Computed values

BH₂N(C(CH₃)(NCH₃))(CH₃) on Ru(10-11) / RPBE//rev-vdW-DF2 (remark: the same calculation in rev-vdW-DF2 missed its lab check) / Ead (negative = bound) -1.63 eV / E_f (vs. BH₃(g), NH₃(g), CH₄(g), H₂(g)) 2.42 eV
gas-phase dissociation Zr(MeCp)2Me⁻ → Zr(MeCp)2 + CH3⁻ / ωB97M-V//ωB97X-D3(BJ) (remark: not checked against measurements; a ground state's spin is unsure) / dissociation energy (T = 0 K) 3.16 eV
O-site N dopant in amorphous InGaZnO (In/Ga/Zn = 4/2/3), charge -1, as a nitride ion, with N bonded to Ga at 1.89 Å, Zn at 1.91 Å, Ga at 2.07 Å, In at 2.13 Å / DFT (r2SCAN) (remark: a learned potential made the glass) / wavenumber of the highest harmonic normal mode of the defect in a frozen host 704 cm⁻¹ / Bader effective charge of that N -1.59 e
surface reaction SiHF₃_ads → SiHF₂_ads + F_ads on single-crystal Rh(211) / harmonic transition-state theory on rev-vdW-DF2 (remark: this method missed its lab check on barriers; it probably has a faster way to split; DFT didn't follow the whole path) / log10 of the forward rate coefficient in s⁻¹ at 200 °C 5.3 / log10 of the forward rate coefficient in s⁻¹ at 300 °C 6.4 / log10 of the forward rate coefficient in s⁻¹ at 400 °C 7.2 / log10 of the site-normalized backward rate constant in s⁻¹ at unit coverages, 300 °C 7.7 / base-10 logarithm of the reactive sticking coefficient at 300 °C -7.0
reaction Ta((CH3)3CN)(N(CH3)2)2(NH2)* + H* → Ta((CH3)3CN)(N(CH3)2)(NH2)* + HN(CH3)2* on N-terminated ε-TaN(10-11) / RPBE//rev-vdW-DF2 (remark: a lower minimum lies just before the saddle) / activation energy relative to the separately adsorbed reactants 0.72 eV
amorphous HfO2 between TaN(001) electrodes with 4.8 more O per nm², O atom (bonded to 3 Hf at 2.00 to 2.13 Å; 2.4 Å from the defect's centre; 4.1 Å into the amorphous HfO2 from the electrode's outer plane) at interstitial O (2.2 Å into the amorphous HfO2 from the electrode's outer plane) in a stack / LAK ΔSCF on r2SCAN geometries (remark: atoms' shifts narrowly missed their lab check; one small model of the interface; the stack has a lower, rebuilt form; the oxide's binding energies are probably too high) / oxygen 1s photoelectron binding energy Eb below the Fermi level, calibrated to one experimental reference line 531.18 eV
In₂O₃ in the amorphous state, O atom (of a hydroxyl; neighbours In at 2.20 Å (which has 6 O), In at 2.21 Å (5 O), In at 2.36 Å (5 O); H at 0.989 Å; 0.99 Å from the defect) at interstitial H (charge -1; as a hydroxyl; nearest metals In at 2.2 Å, In at 2.4 Å, In at 2.5 Å, In at 3.0 Å and In at 3.4 Å) / HSE06 ΔSCF on r2SCAN geometries (remark: a learned potential made the glass; it may ionize in a larger cell; metals trap two of the electrons, and in HSE06 such forms are almost never as stable as charge +1; without the cell's charged background, about 0.2 eV higher per unit of positive charge) / O 1s core-level binding energy shift relative to the O average in the defect-free film 1.23 eV
InGaZnO₄ (amorphous, quench rate = 270 K/ps), Ga atom (neighbours O at 1.82, 1.83, 1.83 and 1.90 Å; nearest metal Zn at 2.97 Å; 4.44 Å from the defect) at an O vacancy (charge +1; the missing O was bonded to 1 In and 3 Zn; nearest metals In at 1.6 Å, Zn at 1.9 Å, Zn at 2.3 Å, Zn at 2.4 Å and Ga at 3.6 Å) / DFT (r2SCAN) (remark: a learned potential made the glass; this form is never the stable one in HSE06) / integrated s spin density within the atom's PAW sphere 0.004 electrons / p-orbital spin population in the atom's PAW sphere 0.007 electrons / net spin of d character in the atom's projector augmented-wave sphere 0.001 electrons